DFT results

| Crystal | Symmetry | Case | Method | Result |
|---|---|---|---|---|
| Fe₂Co₆NiSi₃ | P-3m1, trigonal | Ge(Si) defect (14-fold site), doped with 16.7% germanium | PBEsol | lattice constant a 3.917 Å; lattice constant c 9.626 Å; mean distance from the doped site to its 14 nearest neighbours 2.584 Å; change in volume per atom 0.867 % |
| ordered CdTe₀.₅S₀.₅ | Cm, monoclinic | - | PBEsol | energy of formation -0.48 eV/atom |